First-principles data

OH-covered amorphous SiO₂ (4.1 nm⁻²), etch step (*O)3Si(OH) + H2O(g) → (*O)2Si(OH)2 + *OH (H2O breaking the Si-O back bond), initial d(Si–O) = 1.60, 1.63, 1.64, 1.64 Å at one Si site, 1.45 nm² supercell by HSE06-D3(BJ)//r2SCAN+rVV10 (remark: r2SCAN+rVV10 missed its lab check on barriers; a higher saddle may lie on the way; one patch of a glass that a learned potential made; one site of one small amorphous model; the surface is metastable, as it has a lower form) → activation barrier (from the adsorbed state) 1.66 eV, transition-state energy (relative to the separated reactants) 1.06 eV, reverse barrier 1.91 eV